Calculated properties

formula; space group; case; theory; result; experiment
scheelite-type ScVO₄; I4₁/a, No. 88; Ni on the Sc site (Ni_Sc); the study of a defect (r2SCAN, against HSE06's band edges); mid-gap defect formation energy in the most favourable chemical-potential limit 1.64 eV; -
ordered Ta₀.₅Nb₁.₅Se; C2/m, No. 12; -; HSE06 with spin-orbit coupling; SOC-induced band gap narrowing (HSE06) 0.00 eV; -
chalcopyrite ZnGeAs₂; -; -; r2SCAN+rVV10; "density 5.37 g cm⁻³; decomposition energy (negative if stable) -65 meV/atom; E_coh 3.18 eV atom⁻¹"; density = 5.327 g/cm³ (chalcopyrite, X-ray)
CrSi2-type TaGe₂; -; -; r²SCAN; total magnetic moment per atom 0.00 μ_B/atom; -